DFT results

InVS2Se2 [P-6m2]
functional: PBE+D3(BJ)
lattice parameter a: 3.359 angstrom
c-axis lattice parameter: 12.31 angstrom
crystallographic density D_x: 5.356 g/cc
avg. NN distance r_NN: 2.563 angstrom

2H-SnS2, (0001) in-plane biaxial strain of -2.4%, no out-of-plane cell relaxation
functional: PBE+D3(BJ)
calculated band gap: 1.33 eV
experiment: unstrained SnS2 (CdI2 type, P-3m1): band gap 2.21 eV (single crystal, 300 K, indirect, allowed transitions, optical absorption)

BaTiO2S [P4/mmm]
functional: DFT-PBEsol
lattice parameter a: 4.088 angstrom
c-axis lattice parameter: 4.759 angstrom
crystallographic density D_x: 5.203 g/cc
avg. NN distance r_NN: 2.281 angstrom

ZnGe2SnO5 [P3m1]
functional: rev-vdW-DF2
crystallographic density D_x: 5.053 g/cc
avg. NN distance r_NN: 2.034 angstrom
lattice parameter a: 3.207 angstrom
c-axis lattice parameter: 15.10 angstrom
mean distance between the tin site and the 6 closest atoms: 2.117 angstrom